{"compound": "bare monoclinic ZrO2(-111)", "system": "ordered monolayer of the phosphonic acid C11H25O4P (R-PO(OH)2 → RPO3H* + H*, R = 11-hydroxyundecyl, H* on a surface anion), 4.51 molecules per nm², 2 per cell", "method": "BEEF-vdW on rev-vdW-DF2 geometries", "remark": "not checked against measurements; a proton has passed between the heads, so the equation gives their average form", "energy of reaction per attached molecule starting from the unfunctionalised substrate and the gas (negative if downhill) [eV]": -2.56}
{"compound": "unfunctionalized MgO(100)", "system": "ordered monolayer of the carboxylic acid C11H5F17O2 (R-COOH → RCOO* + H*, R = 1H,1H,2H,2H-perfluorodecyl, H* on a surface anion), coverage 3.25 molecules nm⁻², 2 per surface cell", "method": "optB88-vdW on rev-vdW-DF2 geometries", "remark": "not checked against measurements", "energy of reaction per attached molecule starting from the unfunctionalised substrate and the gas (negative if downhill) [eV]": -2.60}